Calculated properties

Hf1 O8 Ti2 Zr1 (No. 12), +0.5% (100) biaxial strain by r2SCAN meta-GGA -> hole conductivity effective mass (directional harmonic mean) 1.951 m0, strain-induced change in total energy 0.528 meV per atom, half-trace of the in-plane stress tensor (compression negative) 1.632 GPa
Mo1 S2 Se2 W1, two-dimensional structure, ε_biax = +2.25% in plane by GFN1-xTB (tight binding) -> hole conductivity effective mass (directional harmonic mean) 1.259 m0, strain-induced change in total energy 10.75 meV per atom, mean normal membrane stress (tension positive) 2.368 N/m
Cu1 S3 Ta1 (No. 62), +1.2% (001) biaxial strain by PW91 -> hole conductivity effective mass (directional harmonic mean) 1.005 m0
corundum-type In2O3 (No. 167), +3% [1-100]/[0001] shear strain by r2SCAN+D3(BJ) (remark: doubtful) -> hole conductivity effective mass (directional harmonic mean) 1.601 m0
B1 In1 P1 Sb1 (No. 160) by PBE+D3(BJ) -> hole conductivity effective mass (directional harmonic mean) 0.157 m0, G_VRH 46.09 GPa, Young's modulus (Voigt–Reuss–Hill average) 114.8 GPa, elastic constant C11 138.8 GPa, elastic constant C12 38.46 GPa
Cl3 Cs1 Cu2 (No. 63), +1.5% (001) biaxial strain by GGA-PBEsol -> hole conductivity effective mass (directional harmonic mean) 3.183 m0, strain-induced change in total energy 0.266 meV per atom, half-trace of the in-plane stress tensor (compression negative) 0.241 GPa
Cd3 Mg2 S1 Te4 (No. 8), ε_[010] = -2.4%, uniaxial by GGA-PBE (remark: doubtful) -> hole conductivity effective mass (directional harmonic mean) 0.532 m0
Ba1 O2 Sn1 (No. 99) by GGA-PBEsol (remark: doubtful) -> hole conductivity effective mass (directional harmonic mean) 0.993 m0
SnWO5 (Pm), -1.6% biaxial strain in the (001) plane by r2SCAN meta-GGA (remark: doubtful) -> hole conductivity effective mass (directional harmonic mean) 2.070 m0
Ge1 Mg3 O4 (No. 8) by vdW-DF2 -> hole conductivity effective mass (directional harmonic mean) 2.086 m0
Bi1 In1 Se2 Te1 (No. 160) by r2SCAN+D3(BJ) -> hole conductivity effective mass (directional harmonic mean) 0.465 m0
Ba2 O9 Sr1 Ti3 (No. 65), at a pressure of 20 GPa by GLLB-SC (remark: doubtful) -> hole conductivity effective mass (directional harmonic mean) 0.942 m0
Cs2LiGaCl6 (Fm-3m) by LDA (VWN) (remark: doubtful) -> hole conductivity effective mass (directional harmonic mean) 1.299 m0
KLiTa2O6 (Pmm2), -1.6% uniaxial strain along [010] by GGA-PBE (remark: doubtful) -> hole conductivity effective mass (directional harmonic mean) 1.797 m0
Al1 Ba2 Nb1 O6 (No. 123) by r2SCAN meta-GGA (remark: doubtful) -> hole conductivity effective mass (directional harmonic mean) 1.387 m0
half-Heusler HfNiSi by GGA-PBEsol -> hole conductivity effective mass (directional harmonic mean) 0.715 m0, G_VRH 95.12 GPa, Young's modulus (Voigt–Reuss–Hill average) 240.1 GPa, elastic constant C11 295.7 GPa, elastic constant C12 104.4 GPa
Ba1 Cl1 F1 (No. 129), -1% (100) biaxial strain by GGA-PBEsol -> hole conductivity effective mass (directional harmonic mean) 1.354 m0, strain-induced change in total energy 1.465 meV per atom, half-trace of the in-plane stress tensor (compression negative) -0.871 GPa
Ca1 O6 Sn2 Sr1 (No. 123), at a pressure of 8 GPa by RPBE (remark: doubtful) -> hole conductivity effective mass (directional harmonic mean) 1.014 m0
Ge1 O6 Si2 (No. 21), +1% strain along [001], no Poisson relaxation by GGA-PBE (remark: doubtful) -> hole conductivity effective mass (directional harmonic mean) 2.995 m0
Mg1 O2 Zn1 (No. 12), ε_[100] = -1.2%, uniaxial by PBE+D3 (remark: doubtful) -> hole conductivity effective mass (directional harmonic mean) 0.936 m0
O2 Pb1 Sn1 (No. 36), +4.5% (001) biaxial strain by r2SCAN meta-GGA (remark: doubtful) -> hole conductivity effective mass (directional harmonic mean) 1.961 m0
O2 Si1 (No. 20), -1.5% (100) biaxial strain by r2SCAN meta-GGA (remark: doubtful) -> hole conductivity effective mass (directional harmonic mean) 2.510 m0
O3 Pb1 Zr1 (No. 99), +2.4% (100) biaxial strain by rVV10 (remark: doubtful) -> hole conductivity effective mass (directional harmonic mean) 0.604 m0
Br6 Sn1 Zn1, two-dimensional structure by PBE+D3(BJ) (remark: doubtful) -> hole conductivity effective mass (directional harmonic mean) 0.895 m0